Simulation summary

the [Ti(C3H6NO3)(OH)3(H2O)] species in an aqueous medium (distorted octahedral, singlet, ligand bound by 1 amine N and 1 carboxyl O, protonated at alcohol O; ligand, in any protonation state: L-serinate) was studied in ωB97M-V/SMD//B3LYP-D4 with no outer waters, where its IAO charge on Ti equals 1.46 e, its intrinsic atomic orbital charge on the L-serinate ligand equals -0.38 e, its ⟨q_IAO⟩ of the OH ligands equals -0.39 e, its sum of IAO atomic charges over the coordinated water molecule equals 0.08 e and its most positive H atomic charge (IAO) equals 0.424 e.